[DFT (LDA)] RbYIn2I6 (R3): hole effective mass m_h* harmonically averaged over directions = 0.600 mₑ
[DFT-PBEsol] KHgS (C2/m) (remark: doubtful): hole effective mass m_h* harmonically averaged over directions = 1.584 mₑ
[DFT-r2SCAN] dittmarite-type KH2NiPO5: hole effective mass m_h* harmonically averaged over directions = 2.170 mₑ, largest local magnetic moment (spin contribution) = 1.707 μB
[DFT-PBEsol] PbCaBa2Se4 (P2/m) (remark: doubtful): hole effective mass m_h* harmonically averaged over directions = 0.552 mₑ
[MN15-L] CaH4O2BrCl (Cm) (remark: doubtful): hole effective mass m_h* harmonically averaged over directions = 1.882 mₑ
[DFT-r2SCAN] HgCaI2 (R-3m) (remark: doubtful: it relaxed to a cell whose proportions differ from the given one's by over 8%): hole effective mass m_h* harmonically averaged over directions = 2.582 mₑ
[rVV10] In2Te5(II) (C2/c), sheet, 1 layer: hole effective mass m_h* harmonically averaged over directions = 0.915 mₑ
[r2SCAN-L] Sr2Sn2SeS3 (Cm): hole effective mass m_h* harmonically averaged over directions = 0.139 mₑ
[HISS] ordered Zn0.5Hg0.5Te0.125S0.125Se0.75 (Pm): hole effective mass m_h* harmonically averaged over directions = 0.246 mₑ, E_mix (ref. Zn2Hg2SSe3 and Zn2Hg2TeSe3, both R3m) = 1.149 meV per atom
[sX-LDA] LiScI4 (C2/m) (remark: doubtful): hole effective mass m_h* harmonically averaged over directions = 0.962 mₑ
[DFT (LDA)] AlAsSiS (P3m1): hole effective mass m_h* harmonically averaged over directions = 0.514 mₑ
[DFT (LDA)] SnW2S4Se2 (Cm) (remark: doubtful): hole effective mass m_h* harmonically averaged over directions = 0.776 mₑ